Crystal & Symmetry & Case & Method & Result \\
\hline
ordered Cd$_{0.5}$Hg$_{0.5}$Te$_{0.75}$S$_{0.25}$ & P1 & - & HSE06 & d$_{max}$ from Te to its first coordination shell 2.854 Å \\
S$_2$Sc$_2$Te & Immm & - & HSE06 & d$_{max}$ from Te to its first coordination shell 2.902 Å \\
SnTe$_4$Zr & Cmc2$_1$ & - & HSE06+D3 & d$_{max}$ from Te to its first coordination shell 3.070 Å \\
Bi$_2$GeS$_2$Te$_2$ & Imm2 & pressure: 2 GPa & r²SCAN & d$_{max}$ from Te to its first coordination shell 3.343 Å; relative volume change -5.249 % \\
PbCd2STe2 & Imm2 & +1.5% biaxial strain in the (001) plane & HSE06 & d$_{max}$ from Te to its first coordination shell 3.122 Å; (001) out-of-plane strain -2.208 % \\
ordered Zn$_{0.8}$Hg$_{0.2}$Se$_{0.2}$Te$_{0.8}$ & P1 & +1.6% (001) biaxial strain & HSE06 & d$_{max}$ from Te to its first coordination shell 2.838 Å; (001) out-of-plane strain -1.464 % \\
HgZn4S2Te3 & Cm & -0.75% biaxial strain in the (001) plane & HSE06 & d$_{max}$ from Te to its first coordination shell 2.807 Å; (001) out-of-plane strain 0.727 % \\
ordered Ge$_{0.6}$Sn$_{0.4}$Se$_{0.2}$Te$_{0.8}$ & Imm2 & - & HSE06 & d$_{max}$ from Te to its first coordination shell 3.419 Å \\
Sr2Ca4SeTe5 & C2/m & -1% uniaxial strain along [010] & HSE06 & d$_{max}$ from Te to its first coordination shell 3.306 Å; average Poisson strain 0.263 % \\
BiGe$_2$Sc$_3$Te$_8$ & Pm & uniaxial strain ∥ [010]: +1% & r²SCAN+rVV10 & d$_{max}$ from Te to its first coordination shell 3.364 Å; average Poisson strain -0.273 % \\
Ag$_2$GeTe$_3$ & Cmc2$_1$ & -3% (100) biaxial strain & HSE06 & d$_{max}$ from Te to its first coordination shell 2.807 Å; (100) out-of-plane strain 3.084 % \\
Sb2SSeTe & C2/m & -1% biaxial strain in the (100) plane & rev-vdW-DF2 & d$_{max}$ from Te to its first coordination shell 2.999 Å; (100) out-of-plane strain 1.105 % \\
In$_5$Te$_6$ & C2/m & -1.5% (010) biaxial strain & r²SCAN & d$_{max}$ from Te to its first coordination shell 3.118 Å; (010) out-of-plane strain 1.170 % \\
Hg$_3$Se$_4$Te$_2$Zn$_3$ & Cm & +0.8% (100) biaxial strain & HSE06 & d$_{max}$ from Te to its first coordination shell 2.800 Å; (100) out-of-plane strain -0.835 % \\
Cu3AgPb2Te6 & P1 & +1.5% uniaxial strain along [001] & r²SCAN & d$_{max}$ from Te to its first coordination shell 2.993 Å; average Poisson strain -0.521 % \\
As$_3$SbTe$_6$ & P2$_1$/m & +2.4% (001) biaxial strain & HSE06 & d$_{max}$ from Te to its first coordination shell 3.503 Å; (001) out-of-plane strain -3.654 % \\
ordered BeZnS$_{0.5}$Te$_{1.5}$ & Pmm2 & pressure: 2 GPa & HSE06 & d$_{max}$ from Te to its first coordination shell 2.585 Å; relative volume change -3.068 % \\
Ag2Te2Se & C2/m & -4.5% biaxial strain in the (001) plane & r²SCAN & d$_{max}$ from Te to its first coordination shell 2.880 Å; (001) out-of-plane strain 5.191 % \\
CdCu$_2$Se$_2$SiTe$_2$ & C2 & uniaxial strain ∥ [001]: -1% & HSE06 & d$_{max}$ from Te to its first coordination shell 2.825 Å; average Poisson strain 0.378 % \\
AgInSTe & I2$_1$2$_1$2$_1$ & uniaxial strain ∥ [100]: -2% & r²SCAN & d$_{max}$ from Te to its first coordination shell 2.818 Å; average Poisson strain 0.785 % \\
ordered Cd$_{0.25}$Hg$_{0.75}$Te & Pmn2$_1$ & -1.5% (001) biaxial strain & r²SCAN & d$_{max}$ from Te to its first coordination shell 2.839 Å; (001) out-of-plane strain 1.124 % \\
ordered GaAsSe$_{1.5}$Te$_{1.5}$ & P2/m & uniaxial strain ∥ [010]: -0.5% & r²SCAN & d$_{max}$ from Te to its first coordination shell 2.903 Å; average Poisson strain 0.257 % \\
SbSc$_4$Te$_4$ & C2/m & uniaxial strain ∥ [001]: +1% & r²SCAN & d$_{max}$ from Te to its first coordination shell 2.977 Å; average Poisson strain -0.246 % \\
Mg$_3$Se$_2$Sn$_3$Te$_4$ & C2/m & uniaxial strain ∥ [001]: +3% & HSE06 & d$_{max}$ from Te to its first coordination shell 3.356 Å \\